Computed values

GeHgSr2 (110) (Fm-3m), t_film = 13.6 Å by r2SCAN → mean nearest-neighbor separation 3.315 Å, slab thickness between the outermost nuclei 11.09 Å, smallest interatomic separation 3.259 Å
GeO8ScSiTa (I-4m2) by HSE06 → calculated largest eigenvalue gap in the neighborhood of the Fermi level 5.441 eV, calculated E_LUMO − E_HOMO 5.441 eV
O14P4SrV2 (P-1), N-on-O substitution (site 5 of 7), on 1 of 28 sublattice sites by HSE06 (remark: doubtful) → calculated largest eigenvalue gap in the neighborhood of the Fermi level 3.154 eV
MnSiTa4 (101) (P4/mcc), t_film = 3.9 Å by SevenNet-l3i5 (machine-learned potential) → surface formation energy 2.14 J m⁻²
Cl2CuH4O4Pb2 (P4mm), Br-on-Cl substitution (1-fold site), on 1 of 4 sublattice sites by r2SCAN → calculated E_LUMO − E_HOMO 0.886 eV
La2Pd4BiSb3 (P-4m2), neutral Pd-on-Sb antisite (5-fold site), 30-atom cell, from the pure elements by SevenNet-0 (machine-learned potential) → E_f 1.69 eV
CoCu2Ni (11-20) (R3m), t_film = 6.2 Å by PET-OMat-S (machine-learned potential) → surface formation energy 2.06 J m⁻²
Fe7Ir (100) (I4/mmm), t_film = 8.0 Å by HSE06 (remark: doubtful: it includes the strain energy of another functional's geometry) → surface formation energy 2.30 J m⁻²
MnPt3Sb8 (R-3), (0001) surface, 3.7 Å film by PBEsol (remark: not the ground state) → spin polarization near E_F -9.35 %, largest single-site spin moment (m_max) 3.318 μ_B
Pd7Si2Y (I4/mmm), neutral Si monovacancy, vs. pure elements, 30 atoms/cell by SevenNet-l3i5 (machine-learned potential) → E_f 2.93 eV
CoSn2 (I4/mcm), Pd-on-Co substitution, on 1 of 8 sublattice sites by r2SCAN+rVV10 → electronic DOS in a window of about ±0.4 eV centered on the Fermi energy 0.459 states/eV per atom
RbLiGeF6 (P312), (11-20) surface, 5.2 Å film by PBEsol → surface formation energy 0.25 J m⁻²
ordered Sr0.25Ca0.75O3 (C2) by r2SCAN → atomic volume 12.7 Å³ per atom
Ta2NbV3N6 (P-6), neutral N vacancy, 36-atom cell by r2SCAN+SOC → electronic DOS in a window of about ±0.4 eV centered on the Fermi energy 0.324 states/eV per atom
Pt3VZn2 (P4/mmm) by MACE-MPA-0 (machine-learned potential) → modulus of rigidity (Hill average) 76.47 GPa, VRH Young's modulus 202.9 GPa, elastic stiffness coefficient c11 320.4 GPa, elastic stiffness coefficient c12 115.0 GPa, elastic stiffness coefficient c13 161.7 GPa, elastic stiffness coefficient c33 244.2 GPa
AlNNiSc (100) (P4/nmm), t_film = 8.3 Å by HSE06 → electronic DOS in a window of about ±0.2 eV centered on the Fermi energy 0.338 states/eV per atom